1. a single Mo adatom on monolayer MoSe2: transition-state theory on HSE06//r²SCAN+rVV10 with r²SCAN+rVV10's prefactor (remark: the same calculation in r2SCAN+rVV10 missed its lab check on barriers; functionals disagree on its spin) k_hop per path along the easiest direction (T = 25 °C) 5.6e+10 s⁻¹
2. N on O's site in a stack of amorphous Al2O3 between TiN(001) electrodes, 8.1 Å from the electrode's outer plane at interface 1, in the amorphous Al2O3, at a site bonded to 3 Al, 8.6×10¹³ per cm²: HSE (remark: one site in one model) charge state at the electrode Fermi level -1 e, change in the electrode's Bader electron count caused by the defect -0.62, shortest interatomic distance from the N atom to a bonded neighbor, Al 1.78 angstrom, net atomic charge of N from Bader analysis -2.39 e
3. germanium–tungsten neutral-atom pair in isolation, lowest-lying state found, rV(r)/(Z_1Z_2) in atomic units: scalar-relativistic r²SCAN (remark: not checked against measurements; lacks spin-orbit coupling, which matters here) Coulomb screening function at an internuclear distance of 1 Å 0.00522, Coulomb screening function at an internuclear distance of 1.1 Å 0.00362, Coulomb screening function at an internuclear distance of 1.2 Å 0.00251, Coulomb screening function at an internuclear distance of 1.3 Å 0.00174, Coulomb screening function at an internuclear distance of 1.4 Å 0.00116, Coulomb screening function at an internuclear distance of 1.5 Å 0.000751
4. CH3CH2O adsorbed on Ru(0001) precovered with 1.9 (EtCp) per nm², 1.59 nm² cell: rev-vdW-DF2 (remark: this method missed its lab check on clean surfaces) formation energy relative to CH4(g), H2O(g) and H2(g) 0.87 eV
5. interstitial H in amorphous In-Ga-Zn-O with an In:Ga:Zn atomic ratio of 1:3:6, mean across sites: HSE06 (relaxed in HSE06) + transition-state theory with r²SCAN prefactors (remark: a learned potential made the glass; not checked against measurements) log10 of the proton hop rate (s⁻¹) to another O, lowest-barrier hop, charge state +1, 100 °C 4.5, log10 of the proton hop rate (s⁻¹) to another O, lowest-barrier hop, charge state +1, 250 °C 7.0, log10 of the proton hop rate (s⁻¹) to another O, lowest-barrier hop, charge state +1, 400 °C 8.4
6. tungsten in Im-3m, suspended (110)-oriented film, 0.67 nm in thickness,, slab of 3 atomic layers, ordered H adlayer (7 atoms/nm²) on the top surface: RPBE on rescaled r²SCAN geometries density of states at the Fermi energy per conductor atom 0.804 states/(eV atom)
7. gaseous HfCp2, name: bis(cyclopentadienyl)hafnium: ωB97X-D3(BJ) (remark: a ground state's spin is unsure) charge on the Hf atom from Hirshfeld population analysis (HPA) 0.25 e, Hirshfeld fragment charge of each Cp -0.13 e, Hirshfeld spin on Hf 1.51, Hirshfeld spin population on each cyclopentadienyl ligand 0.24
8. amorphous 1:4:1 indium-gallium-zinc oxide, O atom (bonded to 3 Ga; 3.24 Å from the defect) at interstitial H (charge -1; as H on metal; nearest metals Ga at 1.6 Å, Zn at 2.5 Å, Ga at 2.7 Å, In at 2.9 Å and In at 3.3 Å): r²SCAN (remark: not checked against measurements; a learned potential made the glass; usually not the lowest form at this charge; without the cell's charged background, about 0.2 eV higher per unit of positive charge; with the core hole its sign may differ) initial-state O 1s binding energy relative to the average for oxygen in the defect-free film 0.85 eV, initial-state chemical shift of the O 1s XPS binding energy from the same atom's defect-free value -0.09 eV
9. a-HfO2 (6.7 OH/nm²), reaction O-H* + HfCl4 → O-HfCl3* + HCl at a full inhibitor layer of trimethoxy(phenyl)silane (bound by SiPh(OMe)3 + H* → SiC8H11O2* + CH4O; 2.5 per nm²), less one molecule per cell,, 1.19 nm² supercell, gas pressure 10 Pa: transition-state theory on r²SCAN+rVV10 (remark: not checked against measurements; one patch of a glass that a learned potential made; the reference layer relaxed to a lower form; with estimated vibrations) log10 of the net turnover frequency in s⁻¹ at 150 °C, neglecting competing reactions -7.2, log10 of the net turnover frequency in s⁻¹ at 250 °C, neglecting competing reactions -3.4, log10 of the net turnover frequency in s⁻¹ at 350 °C, neglecting competing reactions -0.7
10. clean Cu(110) surface, reaction aniline → C6H6N* + H* (by C-H scission), 1.08 nm² periodic slab model: optB88-vdW//r²SCAN+rVV10 (remark: not checked against measurements) energy of the adsorbed products relative to the separated reactants -0.59 eV
11. amorphous 4:2:3 indium-gallium-zinc oxide, O atom (bonded to 1 In, 1 Ga and 1 Zn; 3.35 Å from the defect) at interstitial H (charge -1; as H on metal; nearest metals Zn at 1.6 Å, Zn at 2.0 Å, Ga at 2.5 Å, In at 3.2 Å and In at 3.2 Å): HSE06 on r²SCAN geometries (remark: such values missed their lab check; a learned potential made the glass; usually not the lowest form at this charge) nuclear quadrupole coupling constant C_Q of ¹⁷O 6.03 MHz
12. wurtzite AlN alloyed with La at 16.7% of the cation sites, (0001) growth plane, +2% biaxial strain, disorder represented by a single quasi-random Al40La8N48 supercell: LDA (remark: not checked against measurements) cell parameter a 3.289 angstrom, c-axis lattice constant 5.070 angstrom
13. ScRu6P4 in P-6m2, r2SCAN structure: r²SCAN G/A (ballistic) across (0001) 0.601 ×10¹⁵ S/m², G/A (ballistic) across (10-10) 0.241 ×10¹⁵ S/m², G/A (ballistic) across (11-20) 0.241 ×10¹⁵ S/m², G/A (ballistic) across (10-11) 0.522 ×10¹⁵ S/m²
14. InGaZnO4 in the amorphous phase, O atom (bonded to 2 Ga and 2 Zn; 3.50 Å from the defect) at an O vacancy (charge +2; the missing O was bonded to 1 In, 2 Ga and 1 Zn; nearest metals Ga at 2.2 Å, Ga at 2.2 Å, In at 2.3 Å, Zn at 2.7 Å and In at 3.3 Å): r²SCAN (remark: such values missed their lab check; a learned potential made the glass) nuclear quadrupole coupling constant C_Q of ¹⁷O 3.53 MHz, asymmetry parameter of the nuclear quadrupole interaction 0.38
15. β-Si3N4(0001) terminated with 6.0 NH2 and 6.0 NH groups per nm², reaction N-SiH3* + H → N-SiH2* + H2 (hydrogen abstraction by a radical; following N-H* + SiH3(NiPr2) → N-SiH3* + HNiPr2; the grafted Si is bonded to one NH of the surface), 1.50 nm² simulation cell: ωB97M-V//r²SCAN+rVV10 (remark: not checked against measurements; no saddle was found) E_a,overall incl. desorption (largest energy increase from any state to a later one) 0.05 eV
16. the gas-phase reaction InH2(iBu) → InH3 + Me2C=CH2: ωB97M(2)//PBE0-D3(BJ) (remark: not checked against measurements) single-step enthalpy barrier at 298 K 125.9 kJ/mol
17. zinc blende gallium arsenide, H–B complex (H_i–B_Ga), charge -1, atom: As with 1 B at 2.13 Å and 3 Ga at 2.45 to 2.48 Å, 2.1 Å from the defect: r²SCAN ΔSCF (remark: such values missed their lab check; one k-point can split like atoms by about 0.3 eV) E_B(As 3d) − E_B(As 3d, perfect crystal) -0.15 eV, initial-state term of ΔE_B(As 3d) (defective minus perfect crystal) -0.16 eV, final-state relaxation contribution to the As 3d BE shift from the perfect-lattice value 0.01 eV
18. (0001)-oriented wurtzite-type GaN between Zr-terminated ZrB2(0001) electrodes at zero bias, abrupt single-domain model, 8 cation planes across the film, AlB2-type ZrB2 lattice-matched to the film by strain, polarization pointing toward higher plane numbers: r²SCAN+rVV10 (remark: not checked against measurements) avg. cation Bader charge, cation plane no. 1 1.53 e, avg. cation Bader charge, cation plane no. 2 1.61 e, avg. cation Bader charge, cation plane no. 3 1.61 e, avg. cation Bader charge, cation plane no. 4 1.62 e, avg. cation Bader charge, cation plane no. 5 1.62 e, avg. cation Bader charge, cation plane no. 6 1.62 e
19. Ti-substituted Hf0.5Zr0.5O2 (monoclinic, P21/c) with a Ti cation fraction of 6.25%, +3% biaxial strain relative to the polar phase's (001) plane, lowest-energy orientation for this phase, one Hf15Zr15Ti2O64 SQS cell: r²SCAN+rVV10 Z*(Ti), mean 5.10 e, Z*(Hf), mean 5.19 e, Z*(Zr), mean 5.27 e, Z*(O), mean -2.61 e
20. zinc blende Ge0.5Si0.5 in F-43m, Al dopant on a Si site (Al_Si), ordered cell, defect charge -1: HSE on-site IFC of Al (isotropic) 11.5 eV/Å²
21. an isolated pair of neutral Cs and Au atoms, lowest electronic state found, relative to the separate atoms: scalar-relativistic CCSD(T) (remark: not checked against measurements) interaction energy at a separation of 1.1 Å 229.8 eV, interaction energy at a separation of 1.2 Å 147.3 eV, interaction energy at a separation of 1.3 Å 95.38 eV, interaction energy at a separation of 1.4 Å 62.20 eV, interaction energy at a separation of 1.5 Å 40.64 eV, interaction energy at a separation of 1.6 Å 26.43 eV
22. the reaction CH2CCH2* → CH2CCH* + H* on Ir(211): harmonic transition-state theory on RPBE//rev-vdW-DF2 log10 k_f(200 °C) in s⁻¹ 4.9, log10 k_f(300 °C) in s⁻¹ 6.3, log10 k_f(400 °C) in s⁻¹ 7.3, log10(k_rev/s⁻¹) at 300 °C, per site at unit coverages 3.8, log10 of the reaction probability per incident gas molecule at 300 °C 0.0
23. initially bare Si(100), with buckled dimers (p(2×2)), then modified (added H: 13.5 per nm²), recoil ejection of SiH3 from the surface, kick along the outward normal to the group SiH3 as a whole, which has 1 Si-Si bond to the surface and whose Si lies 0.90 Å below the highest atom, 1.18 nm² cell at 0 K, one trajectory after a recoil of 3.858 eV: r²SCAN molecular dynamics magnetisation integrated within the SiH3 group's atomic spheres at t = 10.62 fs 0.00 Bohr magnetons, magnetisation integrated within the SiH3 group's atomic spheres at t = 23.44 fs 0.00 Bohr magnetons, magnetisation integrated within the SiH3 group's atomic spheres at t = 38.84 fs 0.00 Bohr magnetons, magnetisation integrated within the SiH3 group's atomic spheres at t = 63.04 fs 0.24 Bohr magnetons, magnetisation integrated within the SiH3 group's atomic spheres at t = 96.04 fs 0.31 Bohr magnetons
24. bilayer of PtSSe (S-Pt-Se from the bottom) on H-MoTe2 in AbA CbA stacking, stacking written from the bottom layer up, anion sites capitalized, lattice mismatch fully accommodated by strain: rev-vdW-DF2 (remark: not checked against measurements; sensitive to the choice of valence shells) energy relative to AbA BaC stacking -0.63 meV per unit cell, vertical separation between the closest atomic planes of neighboring layers 2.966 angstrom